When SrIr2Al3 (Cmcm, #63) is calculated with r2SCAN, the interband ε2 (0.5 eV) is 55, the interband ε2 (0.75 eV) is 59, the interband ε2 (1 eV) is 42, the interband ε2 (1.25 eV) is 24, the interband ε2 (1.5 eV) is 19 and the interband ε2 (2 eV) is 9.2. When Ag5GaTe6 (C2/m) is calculated with r²SCAN+rVV10, the interband ε2 (0.5 eV) is 125, the interband ε2 (0.75 eV) is 61, the interband ε2 (1 eV) is 30, the interband ε2 (1.25 eV) is 14, the interband ε2 (1.5 eV) is 8.6 and the interband ε2 (2 eV) is 6.9. We ran r2SCAN on Ti4SnC2Sb (P-6m2, #187) and found that its interband ε2 (3 eV) is 12 and its interband ε2 (5 eV) is 14. When ScMg2Ga (P4/mmm, #123) is calculated with r2SCAN, the interband ε2 (3 eV) is 12 and the interband ε2 (5 eV) is 8.5. When Hf3InC2 (P6_3/mmc, #194) is calculated with r2SCAN, the interband ε2 (0.5 eV) is 36, the interband ε2 (0.75 eV) is 30, the interband ε2 (1 eV) is 21, the interband ε2 (1.25 eV) is 16, the interband ε2 (1.5 eV) is 17 and the interband ε2 (2 eV) is 17. When Pd12CuZn3 (P4/mmm, #123) is calculated with r2SCAN, the interband ε2 (3 eV) is 9.2 and the interband ε2 (5 eV) is 5.8. When CuInGa (F-43m) is calculated with r2SCAN, the interband ε2 (0.5 eV) is 34, the interband ε2 (0.75 eV) is 36, the interband ε2 (1 eV) is 24, the interband ε2 (1.25 eV) is 14, the interband ε2 (1.5 eV) is 12 and the interband ε2 (2 eV) is 43. We ran r2SCAN on PdIn4 (I4/mmm, #139) and found that its interband ε2 (0.5 eV) is 69, its interband ε2 (0.75 eV) is 41, its interband ε2 (1 eV) is 36, its interband ε2 (1.25 eV) is 27, its interband ε2 (1.5 eV) is 28 and its interband ε2 (2 eV) is 20. We ran r2SCAN on Sr2Ga3Al4Si (P-4m2, #115) and found that its interband ε2 (0.5 eV) is 33, its interband ε2 (0.75 eV) is 20, its interband ε2 (1 eV) is 18, its interband ε2 (1.25 eV) is 17, its interband ε2 (1.5 eV) is 18 and its interband ε2 (2 eV) is 28. When Ba2PdPtGa6 (R-3m, #166) is calculated with r2SCAN, the interband ε2 (0.5 eV) is 23, the interband ε2 (0.75 eV) is 39, the interband ε2 (1 eV) is 35, the interband ε2 (1.25 eV) is 36, the interband ε2 (1.5 eV) is 38 and the interband ε2 (2 eV) is 30. We ran r2SCAN on Ca6AuIn5 (Cmmm, #65) and found that its interband ε2 (0.5 eV) is 57, its interband ε2 (0.75 eV) is 22, its interband ε2 (1 eV) is 15, its interband ε2 (1.25 eV) is 14, its interband ε2 (1.5 eV) is 15 and its interband ε2 (2 eV) is 11. When NbPt12Ga3 (P4/mmm, #123) is calculated with r2SCAN, the interband ε2 (0.5 eV) is 24, the interband ε2 (0.75 eV) is 29, the interband ε2 (1 eV) is 32, the interband ε2 (1.25 eV) is 37, the interband ε2 (1.5 eV) is 32 and the interband ε2 (2 eV) is 37.